Calculated properties

DD-PBE0 on HSE06 geometries predicts that substitutional lithium on the gallium site in wurtzite GaN (charge -1, spin 1/2, about C3v symmetry, nucleus: Ga with 4 N at 1.88 to 1.97 Å, 3.87 Å from the atom with the most spin, mean of 6 alike) (remark: the isotropic part lacks core polarization) has a ⁶⁹Ga isotropic hyperfine coupling of -4.76 MHz and an axial hyperfine coupling constant b of ⁶⁹Ga (with A∥ = a + 2b) of 0.29 MHz.